Simulation summary

1. Ca4ClF7 [Pm]: DFT-r2SCAN static k value 8.0
2. scheelite strontium tungsten oxide [I41/a], +0.8% strain applied along the [110] axis: DFT-PBEsol static k value 9.5; vs expt.: unstrained SrWO4 (I41/a): static permittivity = 7.9 (ceramic, microwave frequency)
3. triclinic B2O5PbSZr [P1]: DFT-r2SCAN static k value 19.3
4. monoclinic LaO8Ta2Y [C2]: DFT-PBEsol static k value 21.0
5. monoclinic barium metaniobate [C2/m]: DFT-PBEsol static k value 17.0; vs expt.: BaNb2O6 (orthorhombic): static permittivity = 30 (ceramic, microwave frequency)
6. orthorhombic Al2AsSb [Pmm2]: DFT-PBEsol (remark: doubtful) static k value 12.9
7. Rb2AsOF5 [I4mm]: r2SCAN+D4 static k value 4.8
8. alpha-RbN3 [I4/mcm]: DFT-PBEsol static k value 5.8